First-principles data

| Crystal | Space group | Case | Theory | Remark | Residual resistivity ρ_0 [μΩ·cm] | Residual electrical resistivity normalized by defect concentration [μΩ cm per % of sites] |
|---|---|---|---|---|---|---|
| Rh | Fm3̄m, cubic | W randomly substituted for Rh, 5.8 defects per 100 lattice sites, static lattice, directionally averaged | LDA + Kubo-Greenwood on PBEsol geometries | - | 13.5 | 2.3 |
| Mo | Im-3m | randomly placed Sb atoms on Mo sites, 3.0 per 100 lattice sites, atoms at rest, averaged over directions | LDA + Kubo-Greenwood on PBEsol geometries | - | 23.0 | 7.7 |
| NiAl | Pm3̄m, cubic | Ti randomly substituted for Al, 11.8 defects per 100 lattice sites, i.e. 24% of the Al sublattice, static lattice, directionally averaged | PBEsol + Kubo-Greenwood | - | 73.8 | 6.3 |
| NiSi | Pnma, orthorhombic | Mo randomly substituted for Ni, 6.2 defects per 100 lattice sites, i.e. 12% of the Ni sublattice, static lattice, directionally averaged | r2SCAN + Kubo-Greenwood on PBEsol geometries | a cell changed shape, which a film might not allow | 160 | 26 |